DFT results

| compound | space group | functional | result |
|---|---|---|---|
| tetragonal Zr4InBi2 | I-42d | DFT-r2SCAN | states at Fermi level with spin-orbit coupling 0.83 per eV per atom |
| rhombohedral In15SnO24 | R-3 | DFT-r2SCAN | states at Fermi level with spin-orbit coupling 0.03 per eV per atom |
| tetragonal Hf5ZrFe4 | P4/mmm | DFT-r2SCAN | states at Fermi level with spin-orbit coupling 0.67 per eV per atom; cohesive energy with spin-orbit coupling 5.50 eV/atom |
| orthorhombic La3PtBi | Pnma | r2SCAN+rVV10 | states at Fermi level with spin-orbit coupling 0.77 per eV per atom |
| monoclinic Ba2PtIn2 | C2/m | DFT-r2SCAN | states at Fermi level with spin-orbit coupling 0.70 per eV per atom |
| monoclinic Sc4Hf2Sn3N3 | C2/c | DFT-r2SCAN | states at Fermi level with spin-orbit coupling 0.33 per eV per atom |
| orthorhombic La6Au5Zn | Immm | DFT-r2SCAN | states at Fermi level with spin-orbit coupling 0.68 per eV per atom |
| tetragonal Ba2IrBiN | P4/mmm | r2SCAN+rVV10 | states at Fermi level with spin-orbit coupling 0.26 per eV per atom |
| monoclinic YUPu2N4 | P2/m | DFT-r2SCAN | states at Fermi level with spin-orbit coupling 0.59 per eV per atom |
| YbMgTl2 | Fm-3m | DFT-r2SCAN | states at Fermi level with spin-orbit coupling 0.40 per eV per atom |
| tetragonal MoNi4Pt3 | I4/mmm | DFT-r2SCAN | states at Fermi level with spin-orbit coupling 0.97 per eV per atom |
| hexagonal Th2Co7 | - | DFT-r2SCAN | states at Fermi level with spin-orbit coupling 1.03 per eV per atom |